Calculated properties

At the r2SCAN+D4 level, gallium mononitride (GaN) (space group R3m) shows an ε(0) of 9.8. In the lab, GaN (wurtzite, P63mc) shows a static permittivity of 9.
According to GGA-PBEsol, Mg$_2$LiInS$_4$ (space group I-42m) has an ε(0) of 7.3.
At the r2SCAN+D3(BJ)-ATM level, TlCdInI$_2$Br$_4$ (space group C2) shows an ε(0) of 10.6.
At the r²SCAN level, Zr3TiO8 (space group P-43m) shows an ε(0) of 29.3.
At the r²SCAN level, RbHBrI (space group Pm) shows an ε(0) of 5.6.
According to GGA-PBEsol, potassium hydride (KH) (space group P6$_3$/mmc) has an ε(0) of 7.2.
According to GGA-PBEsol, LiBiTi$_2$O$_6$ (space group P4mm) (remark: doubtful: two programs disagree under PBEsol) has an ε(0) of 47.2.
At the r2SCAN+D3(BJ) level, CuScCl$_4$ (space group I-4) shows an ε(0) of 5.3.
According to r²SCAN, K$_3$Ag$_3$Sb$_2$ (space group R-3m) has an ε(0) of 12.5.
According to r²SCAN, Cs$_2$SrCaAs$_2$ (space group P-4m2) has an ε(0) of 12.2.
According to GGA-PBEsol, tetragonal SrZrO3 (space group I4/mcm) has an ε(0) of 52.8. Measurements on SrZrO3 (perovskite, Pnma) find a static permittivity of 30 (ceramic).
At the r2SCAN+D3(BJ)-ATM level, FrRbK$_2$OI$_2$ (space group I4mm) shows an ε(0) of 6.3.
According to AM05, cubic monocalcium silicate perovskite (space group Pm-3m) has an ε(0) of 21.7. As measured, CaSiO3 (wollastonite, P-1) has a static permittivity of 6 (at 10 kHz).
According to r²SCAN, Mg$_5$S$_3$Se$_2$ (space group Cm) ((001) biaxial strain, ε$_∥$ = +2.4%, ε$_⊥$ = 0) has an ε(0) of 6.8.
At the r2SCAN+D3(BJ)-ATM level, rhombohedral lanthanum aluminum oxide (space group R-3c) (-1.5% isotropic strain within the (0001) plane) shows an ε(0) of 25.2. Measurements on unstrained LaAlO3 (perovskite, R-3c) find a static permittivity of 23.
According to r²SCAN, Mg2Zn4SSe2Te3 (space group Pm) has an ε(0) of 9.3.